{"compound": "Pd2NiGe2Si", "space_group": "P-4m2, tetragonal", "system": "-3.6% (001) biaxial strain", "method": "GGA-PBE", "average DOS within approximately ±0.2 eV of the Fermi level [states/eV per atom]": 0.274}
{"compound": "silver chromium fluoride (AgCrF3)", "space_group": "I4/mcm, tetragonal", "system": "FM spin arrangement", "method": "PBE+U", "average DOS within approximately ±0.2 eV of the Fermi level [states/eV per atom]": 0.258, "near-EF spin polarization [%]": 76.94, "max. atomic spin moment ms [μ_B]": 3.493}
{"compound": "beta1-V2H", "system": "+3% (001) biaxial strain", "method": "r²SCAN", "average DOS within approximately ±0.2 eV of the Fermi level [states/eV per atom]": 0.655, "Fermi velocity averaged over the Fermi surface [10⁵ m/s]": 3.615}
{"compound": "ZrRuB", "space_group": "P-62m", "method": "r²SCAN", "average DOS within approximately ±0.2 eV of the Fermi level [states/eV per atom]": 0.239}
{"compound": "NiSi2", "space_group": "Fm-3m", "system": "+2.4% uniaxial strain along [001], other dimensions held", "method": "LDA", "average DOS within approximately ±0.2 eV of the Fermi level [states/eV per atom]": 0.309, "Fermi velocity averaged over the Fermi surface [10⁵ m/s]": 7.032}
{"compound": "ThSn", "space_group": "Pm-3m", "method": "GGA-PBEsol", "average DOS within approximately ±0.2 eV of the Fermi level [states/eV per atom]": 1.647, "Fermi velocity averaged over the Fermi surface [10⁵ m/s]": 3.636}
{"compound": "Au-Cu-In compound AuCuIn8", "space_group": "C222, orthorhombic", "method": "GGA-PBE", "remark": "doubtful", "average DOS within approximately ±0.2 eV of the Fermi level [states/eV per atom]": 0.360}
{"compound": "cadmium nickel oxide (CdNi3O4)", "space_group": "Pm-3m, cubic", "method": "TPSS", "average DOS within approximately ±0.2 eV of the Fermi level [states/eV per atom]": 0.175, "near-EF spin polarization [%]": -72.53, "max. atomic spin moment ms [μ_B]": 1.634}